Calculated properties

[PBEsol] trigonal CoAgCuPd [P3m1, No. 156]: volume = 14.8 Å³ per atom